Simulation summary

Q: What does r²SCAN on r²SCAN+rVV10 geometries give for nitrogen-doped γ-InSe, R3m, with N substituting for 6.25% of the Se atoms (1.1×10²¹ /cm³) (bulk layered host, neutral dopant superlattice, site next to 3 In on the +z side of its layer, pristine r2SCAN+rVV10 lattice constants, dopant site symmetry 3m, without spin-orbit coupling) (remark: not checked against measurements; another form is close in energy, and other methods may prefer it; its carriers are neither clearly free nor bound; the valence band edge is ill-defined)?
A: The calculated N p in-gap level position (minority spin, mean) relative to the valence band maximum is 0.25 eV, the calculated lower band edge of the minority-spin N p defect band within the gap, above EV is -0.05 eV, the calculated E_top(N p, minority spin, in gap) − E_VBM is 0.35 eV, the occupancy of the minority-spin in-gap N p level is 1.0 % and the N character of the minority-spin N p level in the band gap is 42 %.